At the r²SCAN with HSE06 band edges level, an interstitial Cl atom in sapphire (Al2O3) (remark: a lower state may be missing; the guest may have taken a host atom's site) shows a zero-phonon transition energy for electron capture by the q = 0 defect of 4.50 eV, a lattice relaxation energy for electron capture by the 0 charge state of 2.64 eV, a mean energy of the phonons coupled to electron capture by a center of charge 0 of 86 meV, a lower bound on the Huang–Rhys factor S for electron capture in charge state 0 of 30.7, a classical energy barrier to non-radiative electron capture by the defect in charge state 0 of 0.33 eV and a PL band width W(300 K) for electron capture by the 0 state of 1.16 eV.

According to DD-RSH-CAM, an interstitial Ta atom in Ge (remark: an unsure finite-size correction; a lower state may be missing; this method missed its lab check on levels) has a ZPL energy for hole capture by the 0 charge state of 0.51 eV.

At the DD-RSH-CAM level, interstitial Cl in Dy2O3 (Ia-3) (remark: a lower state may be missing; the guest may have taken a host atom's site; this method missed its lab check on levels) shows a zero-phonon transition energy for electron capture by the q = 0 defect of 4.06 eV, a lattice relaxation energy for electron capture by the 0 charge state of 1.52 eV, an emission maximum assuming radiative electron capture by a center of charge 0 of 2.54 eV and a PL band width W(300 K) for electron capture by the 0 state of 0.74 eV.

According to r²SCAN with HSE06 band edges, interstitial Zn in HfZrO4 (P21) (an ordered alloy) (remark: a lower state may be missing) has a ZPL energy for hole capture by the 0 charge state of 3.96 eV, a Franck-Condon shift d_FC for capture of a hole by a center of charge 0 of 1.18 eV, a mean phonon energy ħω for hole capture at q = 0 of 59 meV, a lower bound to the Huang-Rhys S factor for hole capture at a centre in charge state 0 of 20.1, a classical activation barrier to radiationless hole capture at a centre of charge 0 of 1.63 eV and a photoluminescence linewidth at 300 K for recombination of a valence-band hole with the defect in charge state 0 of 0.69 eV.

According to DD-RSH-CAM, a Fe substitutional on Sr in cubic SrTiO3 (Pm-3m) (remark: this method missed its lab check on levels) has a ZPL energy for hole capture by the 0 charge state of 2.84 eV, a Franck-Condon shift d_FC for capture of a hole by a center of charge 0 of 1.37 eV, a mean phonon energy ħω for hole capture at q = 0 of 60 meV, a lower bound to the Huang-Rhys S factor for hole capture at a centre in charge state 0 of 22.8, a classical activation barrier to radiationless hole capture at a centre of charge 0 of 0.40 eV and a peak photon energy emitted if hole capture by the 0 charge state is radiative of 1.47 eV.

According to r²SCAN with HSE06 band edges + a polaron self-interaction correction, an interstitial K atom in polar orthorhombic HfO2 (Pca21) (remark: the carriers may be the host's own; a lower state may be missing) has a ZPL energy for hole capture by the 0 charge state of 4.64 eV, a Franck-Condon shift d_FC for capture of a hole by a center of charge 0 of 1.21 eV, a mean phonon energy ħω for hole capture at q = 0 of 56 meV, a lower bound to the Huang-Rhys S factor for hole capture at a centre in charge state 0 of 21.5, a classical activation barrier to radiationless hole capture at a centre of charge 0 of 2.45 eV and a photoluminescence linewidth at 300 K for recombination of a valence-band hole with the defect in charge state 0 of 0.69 eV.

According to DD-RSH-CAM, an interstitial Mo atom in tetragonal BaTiO3 (P4mm) (remark: the perfect host is probably unstable at 0 K; a lower state may be missing; this method missed its lab check on levels) has a ZPL energy for hole capture by the +4 charge state of 2.23 eV, a Franck-Condon shift d_FC for capture of a hole by a center of charge +4 of 1.40 eV, a mean phonon energy ħω for hole capture at q = +4 of 73 meV, a classical activation barrier to radiationless hole capture at a centre of charge +4 of 0.12 eV, a peak photon energy emitted if hole capture by the +4 charge state is radiative of 0.83 eV and a photoluminescence linewidth at 300 K for recombination of a valence-band hole with the defect in charge state +4 of 0.80 eV.

At the r²SCAN with HSE06 band edges level, an interstitial Ti atom in B-Ta2O5 (C2/c) (remark: a lower state may be missing) shows a ZPL energy for hole capture by the +3 charge state of 3.43 eV, a Franck-Condon shift d_FC for capture of a hole by a center of charge +3 of 0.95 eV, a mean phonon energy ħω for hole capture at q = +3 of 71 meV, a lower bound to the Huang-Rhys S factor for hole capture at a centre in charge state +3 of 13.3, a classical activation barrier to radiationless hole capture at a centre of charge +3 of 1.63 eV and a photoluminescence linewidth at 300 K for recombination of a valence-band hole with the defect in charge state +3 of 0.65 eV.